First-principles data

Formula & Symmetry & Theory & Result \\
\hline
C32H30Cu2N6O6 & P-1 & r2SCAN+rVV10 & elastic stiffness C11 15.0 GPa; elastic stiffness C12 9.7 GPa; elastic stiffness C13 9.1 GPa; elastic stiffness C22 26.8 GPa; elastic stiffness C23 6.5 GPa; elastic stiffness C33 43.8 GPa \\
FeNi$_3$Pt & P$\bar{1}$, No. 2 & r²SCAN & elastic stiffness C11 347 GPa; elastic stiffness C12 136 GPa; elastic stiffness C13 159 GPa; elastic stiffness C22 346 GPa; elastic stiffness C23 150 GPa; elastic stiffness C33 341 GPa \\
LaCuZnGa$_2$ & I$\bar{4}$m2, No. 119 & r²SCAN & elastic stiffness C11 165 GPa; elastic stiffness C12 35.9 GPa; elastic stiffness C13 61.9 GPa; elastic stiffness C33 130 GPa; elastic stiffness C44 52.8 GPa; elastic stiffness C66 45.0 GPa \\
PbPtO2 & Imma & r²SCAN & elastic stiffness C44 32.9 GPa; elastic stiffness C55 61.0 GPa; elastic stiffness C66 3.3 GPa \\
V$_2$W$_2$Al & C2/m, No. 12 & r²SCAN & elastic stiffness C46 19.2 GPa \\
La$_2$Pt$_4$P$_3$ & I$\bar{4}$m2, No. 119 & r²SCAN & elastic stiffness C11 240 GPa; elastic stiffness C12 102 GPa; elastic stiffness C13 103 GPa; elastic stiffness C33 254 GPa; elastic stiffness C44 50.1 GPa; elastic stiffness C66 32.9 GPa \\
Rb2Be(SO4)2·2H2O & P21/c & r²SCAN & elastic stiffness C46 1.2 GPa \\
Hf$_2$MoZn & P4/mmm, No. 123 & r²SCAN & elastic stiffness C11 215 GPa; elastic stiffness C12 114 GPa; elastic stiffness C13 92.2 GPa; elastic stiffness C33 170 GPa; elastic stiffness C44 47.0 GPa; elastic stiffness C66 68.1 GPa \\
La$_3$Re$_2$O$_9$ & P$\bar{1}$, No. 2 & r²SCAN & elastic stiffness C45 1.2 GPa; elastic stiffness C46 -6.5 GPa; elastic stiffness C56 -5.2 GPa \\
Ti$_3$Ru$_4$Al & I4/mmm, No. 139 & r²SCAN & elastic stiffness C11 380 GPa; elastic stiffness C12 176 GPa; elastic stiffness C13 131 GPa; elastic stiffness C33 422 GPa; elastic stiffness C44 94.8 GPa; elastic stiffness C66 150 GPa \\
Mg7Pt2Au2 & Imm2 & r²SCAN & elastic stiffness C44 32.4 GPa; elastic stiffness C55 41.1 GPa; elastic stiffness C66 50.2 GPa \\
YSnGe & Cmcm, No. 63 & r²SCAN & elastic stiffness C11 138 GPa; elastic stiffness C12 47.7 GPa; elastic stiffness C13 58.0 GPa; elastic stiffness C22 85.9 GPa; elastic stiffness C23 41.7 GPa; elastic stiffness C33 142 GPa \\